Task: estimate the optB88-vdW result for CuHfP2 (101) (space group No. 129) (9.9 Å thick film).
Answer: work function φ 5.19 eV

Task: estimate the PBEsol result for RuIn3 (100) (space group No. 136) (14.0 Å thick film).
Answer: work function φ 4.10 eV

Q: What does r2SCAN give for ScCuGe (10-10) (space group No. 189) (5.6 Å thick film)?
A: The work function φ is 3.29 eV.

Q: What does r2SCAN give for the (010) surface of AuCuNi3Sn2 (space group Cm) (3.9 Å film)?
A: The work function φ is 4.56 eV.